DFT results

formula & symmetry & theory & absorption cross section per unit volume of a small sphere in water from 400 to 700 nm [μm²/μm³] & absorption cross section per unit volume of a small sphere in water from 700 to 1350 nm [μm²/μm³] \\
\hline
HfRhIn & No. 63 & r²SCAN & 15 & 5.0 \\
NiPd$_2$Ge$_4$ & No. 166 & r²SCAN & 14 & 4.6 \\